SCAN predicts that a 2D sheet of Sn3GeN2Br2 (remark: doubtful: it includes the strain energy of another functional's geometry) has a mixing energy relative to isostructural Sn2NBr and Ge2NBr sheets of 5.084 meV per atom.